Calculated properties

r²SCAN predicts that an O atom (bonded to 3 In and 1 Zn; 3.40 Å from the defect) at an O vacancy holding two H (charge +2; as one H on metal and a hydroxyl; the missing O was bonded to 1 In, 1 Ga and 2 Zn; nearest metals Ga at 1.9 Å, Zn at 2.1 Å, Zn at 2.5 Å, In at 2.6 Å and Ga at 3.5 Å) in amorphous InGaZnO4 generated with a cooling rate of 3 K/ps (remark: such values missed their lab check; a learned potential made the glass; includes a lasting rearrangement of the glass) has a quadrupole coupling C_Q of ¹⁷O of -2.35 MHz and a field-gradient asymmetry η of 0.75.